compound	symmetry	method	remark	direct absorption onset at α = 1 μm⁻¹ [eV]	calculated onset–gap separation (E_onset − E_gap) [eV]	direct absorption onset at α = 10 μm⁻¹ [eV]	direct-transition absorption coefficient α(589 nm) [per μm]	theoretical maximum power conversion efficiency of a 0.5 μm thick solar cell from direct absorption [%]
layered antiperovskite Na4OI2	-	r²SCAN shifted to the HSE06 gap	-	3.73	0.07	5.14	0.00	0.5
NaPbLaBr6	P-31c	r²SCAN+rVV10 shifted to the HSE06 gap	-	4.57	0.35	4.78	0.00	0.0
ordered Cs1.5Rb0.5SeO3	P-3m1, trigonal	r²SCAN+rVV10 shifted to the HSE06 gap	-	5.65	0.11	5.71	0.00	0.0
La2AlVO6	P21/c, monoclinic	r²SCAN+U shifted to the HSE06 gap	-	4.62	1.85	4.87	0.00	2.1
Sm2O2S	P-3m1, trigonal	r²SCAN shifted to the HSE06 gap	4f levels left out	4.77	0.79	5.25	0.00	0.0
Rb2Co3F8	C2/m, monoclinic	r²SCAN+U shifted to the HSE06 gap	-	5.22	0.44	8.08	0.00	0.0
ZnUSbO6	P-31c, trigonal	r²SCAN+U shifted to the HSE06 gap	-	4.24	0.66	4.80	0.00	0.0
BaLaCuCmO5	Cmmm, orthorhombic	r²SCAN shifted to the HSE06 gap	-	3.71	0.41	4.16	0.00	0.4
MgPu2O8	C2/m, monoclinic	r²SCAN shifted to the HSE06 gap	-	3.23	0.15	3.41	0.00	2.6
C6H8BKN4	Cmc21, orthorhombic	r²SCAN+rVV10 shifted to the HSE06 gap	-	5.87	0.11	5.97	0.00	0.0
CsRbSiSeS2	C2/m, monoclinic	r²SCAN+rVV10 shifted to the HSE06 gap	-	4.06	0.45	4.56	0.00	0.0
Mn(HSO4)2·H2O	P21/c, monoclinic	r²SCAN+U+rVV10 shifted to the HSE06 gap	-	6.86	0.64	8.46	0.00	0.0
SrZnS2	Pnma	r²SCAN shifted to the HSE06 gap	-	3.95	0.21	4.39	0.00	0.1
C18H24K2O8S2	P-1, triclinic	r²SCAN+rVV10 shifted to the HSE06 gap	-	5.16	0.03	5.16	0.00	0.0
KCuScF6	C2, monoclinic	r²SCAN shifted to the HSE06 gap	-	4.96	0.05	7.66	0.00	0.0
Cs2ZnS2	Ibam, orthorhombic	r²SCAN+rVV10 shifted to the HSE06 gap	-	3.95	0.15	4.48	0.00	0.1
LiSeH	Ama2, orthorhombic	r²SCAN shifted to the HSE06 gap	-	3.95	0.18	5.93	0.00	0.2
Sc2AlCrO6	R3, rhombohedral	r²SCAN+U shifted to the HSE06 gap	-	5.27	0.04	6.42	0.00	0.0
Fr2TeO2F4	C2/m	r²SCAN shifted to the HSE06 gap	-	5.45	0.52	6.06	0.00	0.0
HgBrF5	C2/c, monoclinic	r²SCAN+rVV10 shifted to the HSE06 gap	-	4.50	0.87	5.48	0.00	0.0
HfP2O7	Pnnm, orthorhombic	r²SCAN shifted to the HSE06 gap	-	7.27	0.49	7.44	0.00	0.0
La3ONSe2	C2/m, monoclinic	r²SCAN shifted to the HSE06 gap	-	3.01	0.32	3.48	0.00	4.0
Mn2(TeO3)Br2	P21/m, monoclinic	r²SCAN+U+rVV10 shifted to the HSE06 gap	-	3.99	0.16	4.45	0.00	0.0
Gd4GeO8	Pnma, orthorhombic	r²SCAN shifted to the HSE06 gap	-	5.54	0.60	6.00	0.00	0.0